r²SCAN gives Co1 Mn3 Ru4 in P63/mmc, No. 194 a spin-spiral energy gain over the lowest collinear state of 0.0 meV per magnetic atom, a spin-spiral rotation angle per unit length of 0 ° per nm and a spin-spiral turn angle between the closest neighbors that turn, measured from collinear alignment of 0.00 degrees.

r²SCAN+U predicts that Ni1 O4 Rh2 in Imma, No. 74 has a spin-spiral energy gain over the lowest collinear state of 0.2 meV per magnetic atom.

r²SCAN predicts that Mn2 Si2 Y1 in I4/mmm, No. 139 has a spin-spiral energy gain over the lowest collinear state of 0.0 meV per magnetic atom, a spin-spiral rotation angle per unit length of 0 ° per nm, a spin-spiral turn angle between the closest neighbors that turn, measured from collinear alignment of 0.00 degrees and a fraction of the spin-twist energy cost canceled by competing exchange interactions of 25 %.

r²SCAN predicts that Fe3 Ga5 O12 in P-6m2, No. 187 has a spin-spiral energy gain over the lowest collinear state of 4.8 meV per magnetic atom, a spin-spiral rotation angle per unit length of 764 ° per nm, a modulation period of the spiral spin structure of 5 Å and a spin-spiral turn angle between the closest neighbors that turn, measured from collinear alignment of 60 degrees.

r²SCAN+U predicts that Na9Fe4Mo5O24(PO4) in R3m has a spin-spiral energy gain over the lowest collinear state of 15.3 meV per magnetic atom and a spin-spiral rotation angle per unit length of 368 ° per nm.

r²SCAN predicts that As2 Fe1 Hf2 in P63/mmc, No. 194 has a spin-spiral energy gain over the lowest collinear state of 0.0 meV per magnetic atom, a spin-spiral rotation angle per unit length of 0 ° per nm and a spin-spiral turn angle between the closest neighbors that turn, measured from collinear alignment of 0.00 degrees.